Computed values

With DFT (PBE), we obtain for tetragonal InKTe$_{2}$ [#140] (ε$_{biax}$ = +3% in the (110) plane) a hole effective mass m$_{h}$* harmonically averaged over directions of 0.672 mₑ, a strain energy E$_{s}$ of 7.182 meV/atom and an average in-plane stress (σ$_{xx}$ + σ$_{yy}$)/2 (tensile > 0) of 1.022 GPa.
Calculations on an isolated sheet of Ge$_{2}$SbScSe$_{5}$ (biaxially strained in plane by +2%) with DFT (PBEsol) (remark: doubtful) yield a hole effective mass m$_{h}$* harmonically averaged over directions of 0.315 mₑ.
With r2SCAN meta-GGA, we obtain for monoclinic ZrHfO$_{4}$ [#7] (at a pressure of 16 GPa) (remark: doubtful) a hole effective mass m$_{h}$* harmonically averaged over directions of 1.384 mₑ.
Calculations on cubic ZrTiCaPbO$_{6}$ [#216] with DFT (PBE) (remark: doubtful) yield a hole effective mass m$_{h}$* harmonically averaged over directions of 1.502 mₑ.
Calculations on rhombohedral Sc$_{3}$LaB$_{4}$O$_{12}$ [#155] (at the lattice parameters of LaFe$_{3}$B$_{4}$O$_{12}$) with revTPSS yield a hole effective mass m$_{h}$* harmonically averaged over directions of 1.349 mₑ.
Calculations on rhombohedral NbBiLi$_{2}$O$_{6}$ [#148] with DFT (PBEsol) yield a hole effective mass m$_{h}$* harmonically averaged over directions of 2.154 mₑ.
Calculations on a sheet of InGaS2 with DFT (PBE) (remark: doubtful) yield a hole effective mass m$_{h}$* harmonically averaged over directions of 3.622 mₑ.
With revPBE, we obtain for Mg4TeSeS2 [Cm] (remark: doubtful) a hole effective mass m$_{h}$* harmonically averaged over directions of 0.711 mₑ.
Calculations on rhombohedral CdCaF$_{4}$ [#166] (+2.25% (10$\bar{1}$0) biaxial strain, out-of-plane dimension fixed) with DFT (PBE) (remark: doubtful) yield a hole effective mass m$_{h}$* harmonically averaged over directions of 3.917 mₑ.
Calculations on SnSiGeO6 [P2] with DFT-LDA (remark: doubtful) yield a hole effective mass m$_{h}$* harmonically averaged over directions of 2.562 mₑ.
With r2SCAN+D3(BJ), we obtain for AlB3N4 [Imm2] (at 1.5 GPa) (remark: doubtful) a hole effective mass m$_{h}$* harmonically averaged over directions of 1.077 mₑ.
Calculations on BaSrF2Cl2 [Imma] with DFT (PBE) yield a hole effective mass m$_{h}$* harmonically averaged over directions of 1.495 mₑ.
With DFT (PBE), we obtain for Sc2BiAlO6 [R3] a hole effective mass m$_{h}$* harmonically averaged over directions of 2.469 mₑ.
Calculations on rhombohedral WHfLi$_{2}$O$_{6}$ [#146] ([0001] axis strained uniaxially by -1.5%) with PW91 yield a hole effective mass m$_{h}$* harmonically averaged over directions of 2.518 mₑ.
Calculations on BaAg2ZrTe4 [Cmm2] (at 4 GPa) with DFT (PBE) yield a hole effective mass m$_{h}$* harmonically averaged over directions of 0.457 mₑ.
Calculations on ScGaO3 [C2/m] with DFT (PBEsol) (remark: doubtful) yield a hole effective mass m$_{h}$* harmonically averaged over directions of 1.354 mₑ.